DFT results

K2V2B2O7 in P-31c by PBE+U => formation energy per atom -2.54 eV atom⁻¹
rhombohedral PbC in #166 by LDA => formation energy per atom 1.03 eV atom⁻¹